DFT results

Compound, Space group, Case, Theory, Remark, log10 of the equilibrium concentration of dissolved B in atoms per host atom at 400 °C, log10 of the equilibrium concentration of dissolved B in atoms per host atom at 800 °C
Ta (tantalum), "P4_2/mnm, tetragonal", "B bound to a monovacancy, lowest-energy Ta site, thermal-equilibrium vacancies, p(B2H6) = p(H2) = 1 bar, no compound formed", PBEsol on rescaled r2SCAN geometries, "not checked against measurements; beyond the dilute limit, so only a formal value", 0.6, 2.7